DFT results

compound, system, method, remark, standard ΔG at 25 °C [kJ mol⁻¹]
"aqueous conversion of [Ag(C2H4NO2)(H2O)3] (distorted seesaw, singlet, ligand bound by 1 amine N) to [Ag(C2H4NO2)(H2O)] (T-shaped, singlet, ligand bound by 1 amine N and 1 carboxyl O)", "balanced by liquid water; ligand, in any protonation state: glycinate", LC-ωPBE-D3(BJ)/SMD//B3LYP-D4 with no outer waters, not checked against measurements, -20.3